{"formula": "InAlAsSb", "sg": "Pmm2", "xc": "PET-OMAD-S+D3(BJ) (machine-learned potential)", "energy of mixing from In2AsSb and Al2AsSb in the P-4m2 structure [meV/atom]": 6.710}